Computed values

6-fold site of α-AlF3(01-12), reaction Al(NMe2)3* → Al vacancy + Al(NMe2)3(g) at a top Al atom (originally bonded to 6 F), 1.92 nm² cell | ωB97M-V//r2SCAN+rVV10 (remark: not checked against measurements) | etch product desorption energy 5.12 eV